Calculated properties

formula	functional	remark	standard deviation over samples of the long-range migration barrier from the deepest site, charge +1 [eV]
interstitial H in amorphous In-Ti oxide (In:Ti = 5:1)	HSE06 (relaxed in HSE06)	a learned potential made the glass; the activation energy is too high, to judge by measurements on In-Ga-Zn oxides	0.16